First-principles data

bare TiN(100) surface, bis(ethylcyclopentadienyl)ruthenium adsorbed on a full inhibitor layer of pivalic acid (bound by tBuCOOH → C5H9O2* + ½ H2; 3.9 per nm²), less one molecule per cell,, 1.78 nm² periodic slab model / r²SCAN+rVV10 (remark: its electronic state is in doubt) / minimum distance between hydrogen atoms of the molecule and hydrogen atoms of the inhibitors: 2.17 angstrom / height of the precursor's Ru relative to the undisturbed layer's topmost non-H atom: 3.0 angstrom / total Bader charge of the adsorbed molecule: 0.01 e
bare Ru(0001), methoxo(methyl)bis(methylcyclopentadienyl)hafnium adsorbed on a full inhibitor layer of ethanol (bound by EtOH → C2H5O* + ½ H2; 5.7 per nm²), less one molecule per cell,, 1.57 nm² cell / r²SCAN+rVV10 / minimum distance between hydrogen atoms of the molecule and hydrogen atoms of the inhibitors: 2.14 angstrom / height of the precursor's Hf relative to the undisturbed layer's topmost non-H atom: 3.0 angstrom / total Bader charge of the adsorbed molecule: 0.00 e
W(110) (clean surface), bis(cyclopentadienyl)dimethylhafnium adsorbed on a full inhibitor layer of butylphosphonic acid (bound by BuPO3H2 → PC4H10O3* + ½ H2; 5.4 per nm²), less one molecule per cell,, 1.48 nm² periodic slab model / r²SCAN+rVV10 (remark: its electronic state is in doubt; the reference layer relaxed to a lower form) / minimum distance between hydrogen atoms of the molecule and hydrogen atoms of the inhibitors: 2.33 angstrom / height of the precursor's Hf relative to the undisturbed layer's topmost non-H atom: 3.3 angstrom / total Bader charge of the adsorbed molecule: 0.01 e
non-crystalline SiO2 with 4.1 surface OH groups per square nanometer, bis(diethylamino)silane adsorbed on a full inhibitor layer of (dimethylamino)trimethylsilane (bound by SiMe3(NMe2) + H* → SiC3H9* + C2H7N; 2.8 per nm²), less one molecule per cell,, 1.45 nm² periodic slab model / r²SCAN+rVV10 (remark: one patch of a glass that a learned potential made; the slab has a lower form) / minimum distance between hydrogen atoms of the molecule and hydrogen atoms of the inhibitors: 2.19 angstrom / height of the precursor's Si relative to the undisturbed layer's topmost non-H atom: 1.9 angstrom / total Bader charge of the adsorbed molecule: 0.00 e